crystal & symmetry & case & method & result \\
\hline
Y3La2 & R-3m, rhombohedral & - & r²SCAN & volume 35 Å³/atom \\
C15 V2Ta & Fd-3m, cubic & scandium-on-vanadium substitution, site fraction 1/16 & r2SCAN+SOC & substitution energy E_sub 2.3 eV \\